Calculated properties

crystal	symmetry	system	method	remark	result
titanium monoaluminide	P4/mmm	slip by 1/2[1-10] on (111), under 2% compressive biaxial strain in the plane	r2SCAN	not checked against measurements	maximum restoring stress, relaxation along the plane normal only 11.85 GPa
intermetallic Pt₃Ti	Pm3̄m	slip by 1/6[11-2] on (111), between atomic planes 2.26 Å apart	r2SCAN	not checked against measurements; this method probably overstates the magnetism	maximum restoring stress, relaxation along the plane normal only 7.39 GPa; generalised stacking fault energy at complete slip, with relaxation restricted to the normal direction 610 mJ/m²
titanium	P6₃/mmc	slip by 1/3[1-100] on (0001), under 3% tensile strain along the plane's normal, counting the work against that constant stress	r2SCAN	not checked against measurements; this method probably overstates the magnetism; the true top may lie between two points	maximum restoring stress, relaxation along the plane normal only 7.63 GPa